## SrY3Te4 (space group Pm-3m, #221)
r²SCAN+rVV10 results
density: 5.89 g/cm3
ΔE vs. competing phases: 78 meV/atom
cohesive energy Ec: 4.72 eV atom⁻¹
electronic DOS g(EF): 0.51 per eV per atom

## HfAs2S2 (space group P-3m1, #164)
r²SCAN+rVV10 results
density: 5.52 g/cm3
ΔE vs. competing phases: 2 meV/atom
cohesive energy Ec: 4.87 eV atom⁻¹

## SnBi3Sb6 (space group R3m, #160)
r²SCAN+rVV10 results
density: 7.67 g/cm3
ΔE vs. competing phases: 27 meV/atom
cohesive energy Ec: 2.77 eV atom⁻¹
electronic DOS g(EF): 0.28 per eV per atom

## gold monosulfide (AuS) (space group Imma, #74)
r²SCAN results
density: 6.53 g/cm3
cohesive energy Ec: 3.27 eV atom⁻¹

## Sr5Mg4NiMn6Pt4O30 (space group C2/m)
r²SCAN results
density: 5.48 g/cm3
ΔE vs. competing phases: 23 meV/atom
cohesive energy Ec: 5.04 eV atom⁻¹

## RuPdAl2 (space group P4/mmm, #123)
r²SCAN results
density: 8.02 g/cm3
ΔE vs. competing phases: -6 meV/atom
cohesive energy Ec: 5.29 eV atom⁻¹
electronic DOS g(EF): 0.18 per eV per atom

## Ta5Ir3O (space group P63/mcm)
r²SCAN results
density: 18.13 g/cm3
ΔE vs. competing phases: 59 meV/atom
cohesive energy Ec: 8.04 eV atom⁻¹
electronic DOS g(EF): 0.69 per eV per atom

## MoBSe (space group P-3m1, #164)
r²SCAN results
density: 6.91 g/cm3
cohesive energy Ec: 5.26 eV atom⁻¹
electronic DOS g(EF): 0.345 per eV per atom

## Rb2In2O3 (space group R32, #155)
r²SCAN+rVV10 results
density: 5.29 g/cm3
cohesive energy Ec: 3.77 eV atom⁻¹

## ZnSiSb2 (space group I-42d, #122)
r²SCAN+rVV10 results
density: 5.16 g/cm3
ΔE vs. competing phases: 40 meV/atom
cohesive energy Ec: 3.02 eV atom⁻¹

## Li2Ca8O9 (space group R-3m, #166)
r²SCAN results
density: 3.24 g/cm3
ΔE vs. competing phases: 8 meV/atom
cohesive energy Ec: 5.40 eV atom⁻¹

## LiHg2 (space group P6222, #180)
r²SCAN results
density: 10.80 g/cm3
cohesive energy Ec: 1.09 eV atom⁻¹
electronic DOS g(EF): 0.266 per eV per atom